Relaxed structures from a DFT study of SiHCl2 adsorbed on Si-terminated NbSi2(10-12) precovered with 7.8 CH3 per nm²

They can include metastable forms and reference structures, such as a clean host or a free molecule. Learned potentials proposed many of the starting structures, and made any amorphous part.

A slab (C12Cl2H37Nb27Si61), relaxed in rev-vdW-DF2 with the first 45 atoms held:
139
Lattice="14.3393 0 0 -4.658 10.7008 0 0 0 25" pbc="T T F"
Si 10.837 1.617 6
Si 6.56 2.243 6.037
Si -0.275 5.184 6
Si 9.787 5.81 6.037
Si 2.952 8.751 6
Si -1.325 9.377 6.037
Si 13.782 0.504 6.487
Si 2.67 4.071 6.487
Si 5.897 7.638 6.487
Nb 8.364 0.541 6.881
Si 4.105 1.081 6.863
Nb 11.592 4.108 6.881
Si 7.332 4.648 6.863
Nb 0.479 7.674 6.881
Si 10.559 8.215 6.863
Nb 0.284 2.986 7.313
Nb 3.511 6.553 7.313
Nb 6.738 10.12 7.313
Nb 1.702 0.082 7.744
Nb 4.929 3.648 7.744
Nb 8.156 7.215 7.744
Si 9.119 3.031 7.763
Si -1.993 6.598 7.763
Si 1.234 10.165 7.763
Si 12.238 1.901 8.138
Si 1.126 5.468 8.138
Si 4.353 9.035 8.138
Si 6.803 2.023 8.588
Si 2.526 2.649 8.626
Si 10.03 5.59 8.588
Si 5.753 6.216 8.626
Si -1.082 9.157 8.588
Si 8.981 9.783 8.626
Si 9.748 0.911 9.076
Si -1.364 4.478 9.076
Si 1.863 8.045 9.076
Nb 4.331 0.947 9.47
Si 0.071 1.487 9.451
Nb 7.558 4.514 9.47
Si 3.298 5.054 9.451
Nb 10.785 8.081 9.47
Si 6.525 8.621 9.451
Nb 10.589 3.393 9.901
Nb -0.523 6.96 9.901
Nb 2.704 10.526 9.901
Nb 12.014 0.482 10.304
Nb 0.895 4.077 10.309
Si 8.317 7.014 10.326
Nb 4.118 7.614 10.257
Si -2.805 10.555 10.309
Si 5.133 3.481 10.362
Si 8.229 2.274 10.715
Si 11.439 5.876 10.694
Si 0.331 9.398 10.677
Si 12.839 3.082 11.139
Si 5.989 6.036 11.133
Si 2.685 2.442 11.227
Si 1.704 6.636 11.279
Si 9.213 9.569 11.295
Si 4.932 10.191 11.288
Si 5.758 1.404 11.762
Si 8.882 4.888 11.782
Si -2.191 8.472 11.819
Nb 6.801 8.527 11.947
Nb 0.306 1.419 11.962
Si 10.402 1.868 12.145
Nb 3.543 4.958 12.059
Si 2.513 8.988 12.136
Si -0.746 5.505 12.156
Nb 3.392 0.203 12.307
Nb 9.819 7.292 12.41
Nb 6.449 3.921 12.66
Nb 11.196 4.389 12.765
Si 4.462 7.784 12.839
Si 12.366 0.528 12.859
Nb 7.97 0.856 12.907
Si 0.938 3.903 12.936
Nb 0.07 8.057 12.857
Si 4.141 2.652 13.123
Si 7.493 6.345 13.268
Si -3.624 9.937 13.274
Si 8.911 3.147 13.585
Si 1.116 10.303 13.595
Si -2.194 6.681 13.729
Si -1.204 2.806 13.764
H 6.837 8.92 14.001
Si 4.979 5.747 14.07
C 7.102 10.008 14.185
H 3.13 0.564 14.381
H 2.089 7.514 14.401
Si 2.387 5.036 14.478
H 0.485 6.58 14.456
C 3.427 1.644 14.577
H 9.534 7.315 14.599
H 6.19 10.427 14.629
C 8.526 6.84 14.823
H 2.479 2.085 14.91
H 10.82 4.477 14.887
C 1.527 6.681 14.858
H -0.389 8.635 14.908
C 6.164 3.44 14.98
H 7.868 9.955 14.972
H 6.351 2.365 15.099
C 9.956 3.757 15.057
C 0.351 9.463 15.15
C -3.708 9.81 15.19
H 4.142 1.582 15.412
H 7.989 7.622 15.379
H 5.212 3.629 15.502
H 8.765 6.018 15.507
H 1.009 0.119 15.624
Si 8.184 0.234 15.564
C -1.03 2.471 15.645
H 10.383 2.876 15.553
H 6.939 3.962 15.564
H -2.844 9.233 15.552
H 9.727 9.323 15.577
C -2.053 6.618 15.657
H -0.269 10.19 15.689
H 9.327 4.285 15.788
H 1.092 9.052 15.845
H 3.537 9.434 15.759
H -0.07 1.989 15.879
H -1.353 5.802 15.905
C 5.055 6.336 15.885
H 1.405 6.896 15.931
H 12.498 1.817 16
H 5.935 6.983 16.013
H 11.316 6.377 16.116
H 4.17 6.947 16.122
H -1.673 7.536 16.127
H -1.096 3.417 16.206
C 2.465 4.233 16.211
H 3.265 3.503 16.369
H 1.504 3.754 16.457
H 5.128 5.508 16.602
Cl 9.943 0.678 16.748
H 2.615 5.053 16.929
Cl 6.744 0.78 17.046

A slab (C12Cl2H37Nb27Si61), relaxed in rev-vdW-DF2 with the first 45 atoms held:
139
Lattice="14.3393 0 0 -4.658 10.7008 0 0 0 25" pbc="T T F"
Si 10.837 1.617 6
Si 6.56 2.243 6.037
Si -0.275 5.184 6
Si 9.787 5.81 6.037
Si 2.952 8.751 6
Si -1.325 9.377 6.037
Si 13.782 0.504 6.487
Si 2.67 4.071 6.487
Si 5.897 7.638 6.487
Nb 8.364 0.541 6.881
Si 4.105 1.081 6.863
Nb 11.592 4.108 6.881
Si 7.332 4.648 6.863
Nb 0.479 7.674 6.881
Si 10.559 8.215 6.863
Nb 0.284 2.986 7.313
Nb 3.511 6.553 7.313
Nb 6.738 10.12 7.313
Nb 1.702 0.082 7.744
Nb 4.929 3.648 7.744
Nb 8.156 7.215 7.744
Si 9.119 3.031 7.763
Si -1.993 6.598 7.763
Si 1.234 10.165 7.763
Si 12.238 1.901 8.138
Si 1.126 5.468 8.138
Si 4.353 9.035 8.138
Si 6.803 2.023 8.588
Si 2.526 2.649 8.626
Si 10.03 5.59 8.588
Si 5.753 6.216 8.626
Si -1.082 9.157 8.588
Si 8.981 9.783 8.626
Si 9.748 0.911 9.076
Si -1.364 4.478 9.076
Si 1.863 8.045 9.076
Nb 4.331 0.947 9.47
Si 0.071 1.487 9.451
Nb 7.558 4.514 9.47
Si 3.298 5.054 9.451
Nb 10.785 8.081 9.47
Si 6.525 8.621 9.451
Nb 10.589 3.393 9.901
Nb -0.523 6.96 9.901
Nb 2.704 10.526 9.901
Nb 12.005 0.489 10.297
Si 5.066 3.414 10.341
Si 8.317 7.009 10.305
Nb 4.132 7.649 10.267
Si -2.769 10.597 10.341
Nb 0.917 4.071 10.411
Si 8.205 2.268 10.72
Si 11.413 5.862 10.673
Si 0.35 9.431 10.734
Si 1.749 6.686 11.097
Si 5.958 6.01 11.198
Si 9.158 9.553 11.238
Si 4.934 10.226 11.18
Si 12.831 3.052 11.283
Si 2.682 2.444 11.447
Si 8.921 4.916 11.729
Si -2.162 8.467 11.761
Nb 3.566 5.027 11.947
Nb 0.242 1.302 11.976
Si 5.657 1.336 12.019
Si -0.78 5.441 12.036
Nb 6.73 8.533 11.95
Si 10.405 1.937 12.15
Si 2.515 9.067 12.22
Nb 6.582 3.805 12.382
Nb 9.81 7.326 12.385
Nb 3.331 0.138 12.528
Nb 11.158 4.454 12.831
Si 4.418 7.597 12.795
Nb 0.166 7.88 12.82
Si 12.025 0.32 12.94
Nb 8.037 0.848 12.941
Si 1.285 4.958 13.219
Si 7.378 6.335 13.158
Si -3.729 9.835 13.169
Si 4.215 2.902 13.342
Si -2.184 6.727 13.52
Si 8.882 3.207 13.582
Si 1.043 10.239 13.841
Si 2.452 6.968 13.942
Si 5.29 9.83 13.85
H -1.434 3.961 14.104
Si 13.591 1.584 14.342
H 11.485 2.798 14.462
H 9.53 7.725 14.455
H 6.394 4.292 14.554
C 6.522 5.416 14.619
C 9.836 8.814 14.609
C 12.508 3.119 14.718
H 5.511 5.823 14.75
C 2.818 0.251 14.804
H 10.533 4.945 14.798
H 2.003 0.979 14.928
H -0.201 7.804 14.935
H 8.89 9.285 14.911
H 0.972 3.187 14.964
C 0.995 4.286 14.992
C 9.609 4.307 14.978
C -1.231 7.338 15.059
C 4.09 2.987 15.24
H 8.871 5.065 15.256
H -2.155 10.028 15.312
H 3.668 0.621 15.378
H 6.049 8.009 15.408
H 4.274 4.03 15.535
H 0.081 4.657 15.47
H 10.509 8.756 15.477
C 5.83 9.077 15.547
Si 8.35 1.007 15.56
H 3.111 2.682 15.623
H 1.853 4.579 15.608
H 7.076 5.523 15.564
H -1.789 8.097 15.624
H 4.866 2.372 15.713
H -1.039 6.474 15.713
C 0.943 10.037 15.746
H 12.492 3.455 15.765
C 2.833 6.933 15.813
H 9.863 3.694 15.85
H 6.747 9.581 15.883
H -0.006 9.573 16.039
C 13.868 0.926 16.113
H 3.516 6.109 16.073
H 3.327 7.872 16.1
H 1.764 9.385 16.067
H 0.284 0.141 16.213
H 5.7 0.281 16.299
H 5.083 9.197 16.343
H 1.916 6.828 16.413
H 3.419 10.525 16.428
Cl 10.291 1.396 16.452
H 12.921 0.587 16.56
H -0.13 1.79 16.707
Cl 7.249 2.481 16.69

A slab (C12Cl2H37Nb27Si61), relaxed in rev-vdW-DF2 with the first 45 atoms held:
139
Lattice="14.3393 0 0 -4.658 10.7008 0 0 0 25" pbc="T T F"
Si 10.837 1.617 6
Si 6.56 2.243 6.037
Si -0.275 5.184 6
Si 9.787 5.81 6.037
Si 2.952 8.751 6
Si -1.325 9.377 6.037
Si 13.782 0.504 6.487
Si 2.67 4.071 6.487
Si 5.897 7.638 6.487
Nb 8.364 0.541 6.881
Si 4.105 1.081 6.863
Nb 11.592 4.108 6.881
Si 7.332 4.648 6.863
Nb 0.479 7.674 6.881
Si 10.559 8.215 6.863
Nb 0.284 2.986 7.313
Nb 3.511 6.553 7.313
Nb 6.738 10.12 7.313
Nb 1.702 0.082 7.744
Nb 4.929 3.648 7.744
Nb 8.156 7.215 7.744
Si 9.119 3.031 7.763
Si -1.993 6.598 7.763
Si 1.234 10.165 7.763
Si 12.238 1.901 8.138
Si 1.126 5.468 8.138
Si 4.353 9.035 8.138
Si 6.803 2.023 8.588
Si 2.526 2.649 8.626
Si 10.03 5.59 8.588
Si 5.753 6.216 8.626
Si -1.082 9.157 8.588
Si 8.981 9.783 8.626
Si 9.748 0.911 9.076
Si -1.364 4.478 9.076
Si 1.863 8.045 9.076
Nb 4.331 0.947 9.47
Si 0.071 1.487 9.451
Nb 7.558 4.514 9.47
Si 3.298 5.054 9.451
Nb 10.785 8.081 9.47
Si 6.525 8.621 9.451
Nb 10.589 3.393 9.901
Nb -0.523 6.96 9.901
Nb 2.704 10.526 9.901
Nb 12.014 0.482 10.304
Nb 0.895 4.077 10.309
Si 8.317 7.014 10.326
Nb 4.118 7.614 10.257
Si -2.805 10.555 10.308
Si 5.133 3.481 10.362
Si 8.23 2.274 10.715
Si 11.439 5.876 10.694
Si 0.332 9.398 10.677
Si 12.839 3.082 11.139
Si 5.989 6.037 11.133
Si 2.685 2.442 11.227
Si 1.704 6.636 11.279
Si 9.213 9.569 11.295
Si 4.932 10.191 11.289
Si 5.758 1.404 11.763
Si 8.881 4.888 11.782
Si -2.191 8.472 11.819
Nb 6.801 8.527 11.947
Nb 0.306 1.419 11.962
Si 10.402 1.868 12.145
Nb 3.544 4.958 12.059
Si 2.514 8.988 12.136
Si -0.747 5.505 12.156
Nb 3.392 0.203 12.306
Nb 9.819 7.293 12.41
Nb 6.449 3.921 12.659
Nb 11.196 4.389 12.765
Si 4.462 7.782 12.838
Si 12.366 0.526 12.857
Nb 7.97 0.855 12.908
Si 0.937 3.904 12.936
Nb 0.07 8.058 12.857
Si 4.142 2.652 13.123
Si 7.493 6.345 13.268
Si -3.623 9.936 13.274
Si 8.911 3.147 13.584
Si 1.117 10.303 13.595
Si -2.194 6.681 13.729
Si -1.206 2.806 13.763
H 6.806 8.928 14.001
Si 4.979 5.747 14.07
C 7.098 10.01 14.185
H 3.131 0.563 14.381
H 2.089 7.513 14.4
Si 2.386 5.035 14.479
H 0.485 6.58 14.457
C 3.428 1.644 14.577
H 9.533 7.32 14.598
H 6.196 10.444 14.635
C 8.525 6.843 14.822
H 2.479 2.084 14.91
H 10.821 4.476 14.886
C 1.527 6.68 14.858
H -0.387 8.633 14.909
C 6.164 3.44 14.98
H 7.869 9.943 14.967
H 6.351 2.366 15.098
C 9.954 3.759 15.056
C 0.352 9.463 15.151
C -3.702 9.815 15.19
H 4.142 1.582 15.412
H 7.987 7.626 15.375
H 5.212 3.629 15.503
H 8.765 6.024 15.509
H 1.011 0.125 15.621
Si 8.186 0.235 15.564
C -1.035 2.47 15.644
H 10.378 2.878 15.554
H 6.939 3.962 15.565
H -2.836 9.242 15.553
H 9.734 9.326 15.581
C -2.052 6.617 15.657
H -0.268 10.189 15.69
H 9.326 4.289 15.784
H 1.093 9.053 15.846
H 3.542 9.436 15.76
H -0.075 1.99 15.882
H -1.347 5.805 15.904
C 5.054 6.336 15.885
H 1.406 6.896 15.931
H 12.493 1.813 15.996
H 5.936 6.98 16.016
H 11.318 6.369 16.116
H 4.171 6.949 16.12
H -1.678 7.537 16.127
H -1.106 3.416 16.206
C 2.464 4.232 16.211
H 3.264 3.502 16.369
H 1.503 3.753 16.457
H 5.122 5.507 16.602
Cl 9.942 0.682 16.752
H 2.614 5.052 16.93
Cl 6.744 0.779 17.046

A slab (C12Cl2H37Nb27Si61), relaxed in rev-vdW-DF2 with the first 45 atoms held:
139
Lattice="14.3393 0 0 -4.658 10.7008 0 0 0 25" pbc="T T F"
Si 10.837 1.617 6
Si 6.56 2.243 6.037
Si -0.275 5.184 6
Si 9.787 5.81 6.037
Si 2.952 8.751 6
Si -1.325 9.377 6.037
Si 13.782 0.504 6.487
Si 2.67 4.071 6.487
Si 5.897 7.638 6.487
Nb 8.364 0.541 6.881
Si 4.105 1.081 6.863
Nb 11.592 4.108 6.881
Si 7.332 4.648 6.863
Nb 0.479 7.674 6.881
Si 10.559 8.215 6.863
Nb 0.284 2.986 7.313
Nb 3.511 6.553 7.313
Nb 6.738 10.12 7.313
Nb 1.702 0.082 7.744
Nb 4.929 3.648 7.744
Nb 8.156 7.215 7.744
Si 9.119 3.031 7.763
Si -1.993 6.598 7.763
Si 1.234 10.165 7.763
Si 12.238 1.901 8.138
Si 1.126 5.468 8.138
Si 4.353 9.035 8.138
Si 6.803 2.023 8.588
Si 2.526 2.649 8.626
Si 10.03 5.59 8.588
Si 5.753 6.216 8.626
Si -1.082 9.157 8.588
Si 8.981 9.783 8.626
Si 9.748 0.911 9.076
Si -1.364 4.478 9.076
Si 1.863 8.045 9.076
Nb 4.331 0.947 9.47
Si 0.071 1.487 9.451
Nb 7.558 4.514 9.47
Si 3.298 5.054 9.451
Nb 10.785 8.081 9.47
Si 6.525 8.621 9.451
Nb 10.589 3.393 9.901
Nb -0.523 6.96 9.901
Nb 2.704 10.526 9.901
Nb 12.012 0.496 10.347
Si 5.076 3.427 10.299
Nb 0.907 4.058 10.33
Si 8.33 7.022 10.319
Nb 4.126 7.636 10.268
Si -2.799 10.594 10.34
Si 8.207 2.291 10.69
Si 11.432 5.854 10.674
Si 0.33 9.426 10.698
Si 1.759 6.659 11.12
Si 4.941 10.22 11.15
Si 9.174 9.558 11.223
Si 12.805 3.039 11.277
Si 5.972 6.054 11.27
Si 2.704 2.433 11.364
Si 5.644 1.33 11.817
Si 8.917 4.921 11.777
Si -2.167 8.478 11.77
Nb 0.274 1.338 11.964
Nb 3.603 4.997 11.952
Nb 6.743 8.581 11.973
Si -0.736 5.41 12.067
Si 2.578 8.998 12.148
Si 10.384 1.877 12.197
Nb 6.565 3.782 12.328
Nb 9.833 7.327 12.399
Nb 3.318 0.15 12.527
Nb 7.95 0.825 12.791
Nb 11.151 4.447 12.819
Si 4.393 7.466 12.837
Nb 0.16 7.908 12.787
Si 1.299 4.387 12.94
Si 12.157 0.414 13.111
Si 7.437 6.356 13.229
Si -3.765 9.844 13.171
Si 4.268 2.82 13.285
Si -2.154 6.705 13.519
Si 1.022 10.237 13.522
Si 8.83 3.151 13.633
Si 5.066 9.792 13.742
Si 2.259 6.577 13.811
H 0.23 2.234 13.991
H -1.545 3.58 14.049
C 0.926 3.075 14.264
H 9.594 7.728 14.508
H 1.862 2.621 14.609
C 9.86 8.825 14.644
C 3.066 0.054 14.872
H 7.57 0.8 14.893
H 11.157 3.539 14.938
H -0.23 7.932 14.915
C 6.578 0.253 15.027
C 12.247 3.315 14.982
C -1.15 7.269 15.049
H 8.914 9.282 14.966
H 0.433 3.526 15.139
C 7.056 6.683 15.08
H 2.353 0.826 15.2
C 4.308 3.014 15.194
H 6.985 7.774 15.155
H -1.985 9.798 15.238
Si 12.351 1.438 15.306
H 3.987 0.222 15.446
H 3.725 3.915 15.434
H 6.108 6.243 15.42
H 5.35 3.233 15.482
H -3.775 8.81 15.489
H 5.959 0.985 15.558
H -0.786 6.377 15.578
C 4.942 9.257 15.598
H 0.475 0.819 15.732
C 2.491 6.338 15.703
H 7.872 6.365 15.742
H -1.774 7.861 15.734
H 4.469 8.268 15.659
H 2.187 10.137 15.715
H 3.944 2.176 15.8
H -1.684 3.932 15.798
Si 8.369 3.683 15.926
H 7.076 4.402 15.983
H 3.509 6.023 15.976
H 9.988 1.201 16.118
H 1.784 5.584 16.088
H 5.927 9.182 16.077
H 2.273 7.288 16.218
H 4.341 9.97 16.177
C 13.894 0.978 16.302
C 10.988 1.184 16.563
H 13.683 0.059 16.871
Cl 9.759 4.935 16.907
H -0.26 1.779 17.04
H 11.096 0.254 17.134
H 11.049 2.023 17.277
Cl 7.932 2.194 17.344

A slab (C12H36Nb27Si60), relaxed in rev-vdW-DF2 with the first 45 atoms held:
135
Lattice="14.3393 0 0 -4.658 10.7008 0 0 0 25" pbc="T T F"
Si 10.837 1.617 6
Si 6.56 2.243 6.037
Si -0.275 5.184 6
Si 9.787 5.81 6.037
Si 2.952 8.751 6
Si -1.325 9.377 6.037
Si 13.782 0.504 6.487
Si 2.67 4.071 6.487
Si 5.897 7.638 6.487
Nb 8.364 0.541 6.881
Si 4.105 1.081 6.863
Nb 11.592 4.108 6.881
Si 7.332 4.648 6.863
Nb 0.479 7.674 6.881
Si 10.559 8.215 6.863
Nb 0.284 2.986 7.313
Nb 3.511 6.553 7.313
Nb 6.738 10.12 7.313
Nb 1.702 0.082 7.744
Nb 4.929 3.648 7.744
Nb 8.156 7.215 7.744
Si 9.119 3.031 7.763
Si -1.993 6.598 7.763
Si 1.234 10.165 7.763
Si 12.238 1.901 8.138
Si 1.126 5.468 8.138
Si 4.353 9.035 8.138
Si 6.803 2.023 8.588
Si 2.526 2.649 8.626
Si 10.03 5.59 8.588
Si 5.753 6.216 8.626
Si -1.082 9.157 8.588
Si 8.981 9.783 8.626
Si 9.748 0.911 9.076
Si -1.364 4.478 9.076
Si 1.863 8.045 9.076
Nb 4.331 0.947 9.47
Si 0.071 1.487 9.451
Nb 7.558 4.514 9.47
Si 3.298 5.054 9.451
Nb 10.785 8.081 9.47
Si 6.525 8.621 9.451
Nb 10.589 3.393 9.901
Nb -0.523 6.96 9.901
Nb 2.704 10.526 9.901
Nb 12.015 0.485 10.312
Nb 0.899 4.065 10.31
Si 8.306 7.01 10.317
Nb 4.116 7.611 10.259
Si -2.804 10.566 10.323
Si 5.128 3.472 10.37
Si 8.22 2.283 10.691
Si 11.427 5.864 10.694
Si 0.312 9.408 10.684
Si 12.837 3.086 11.146
Si 5.984 6.024 11.134
Si 2.7 2.43 11.238
Si 4.949 10.176 11.225
Si 1.704 6.616 11.28
Si 9.199 9.59 11.312
Si 5.731 1.372 11.772
Si 8.872 4.885 11.796
Si -2.21 8.465 11.765
Nb 0.305 1.423 11.968
Nb 6.791 8.523 11.95
Si 10.385 1.863 12.101
Nb 3.539 4.942 12.067
Si -0.715 5.479 12.139
Si 2.491 8.969 12.079
Nb 3.37 0.191 12.381
Nb 9.778 7.308 12.394
Nb 6.447 3.905 12.685
Nb 7.962 0.814 12.777
Nb 11.193 4.374 12.792
Si 4.45 7.829 12.844
Nb 0.032 7.996 12.846
Si 12.341 0.585 12.886
Si 0.96 3.894 12.944
Si 4.136 2.642 13.162
Si 7.473 6.34 13.274
Si -3.661 9.934 13.295
Si 1.068 10.248 13.518
Si 8.888 3.103 13.559
Si -2.276 6.693 13.553
Si -1.177 2.847 13.782
Si 4.971 5.801 14.047
H 6.759 9.02 14.036
C 7.023 10.102 14.246
H 0.527 6.526 14.345
H 2.072 7.562 14.315
H 3.188 0.53 14.469
Si 2.4 5.081 14.47
C 3.431 1.631 14.635
H 9.514 7.253 14.613
H 6.088 10.528 14.646
C 1.521 6.74 14.807
C 8.5 6.805 14.847
H 7.688 0.74 14.932
H 10.786 4.409 14.93
H 2.474 2.049 14.974
H -0.762 8.336 14.987
C 6.776 0.058 15.05
C 6.276 3.524 15.069
C 9.925 3.669 15.066
C -1.547 7.534 15.12
H 7.766 10.038 15.054
C -3.947 9.952 15.213
H 6.62 2.511 15.298
H 7.976 7.597 15.402
H 0.074 0.112 15.457
H 4.152 1.607 15.466
H 10.371 2.784 15.54
H 5.287 3.623 15.546
H 8.724 5.974 15.526
H 2.512 9.823 15.478
H 6.946 4.218 15.601
H -2.363 8.06 15.631
H 9.934 9.05 15.638
C -0.976 2.59 15.682
H -2.983 10.118 15.718
H 6.194 0.591 15.814
H 9.281 4.173 15.8
H -1.123 6.778 15.795
C 5.034 6.373 15.876
H 1.35 7 15.863
H 0.004 2.17 15.95
H 5.913 7.02 16.01
H 12.582 1.918 16.075
H 4.142 6.972 16.112
H -1.091 3.563 16.187
C 2.472 4.304 16.216
H 3.27 3.57 16.372
H 1.511 3.833 16.472
H 5.106 5.54 16.587
H 2.633 5.13 16.925
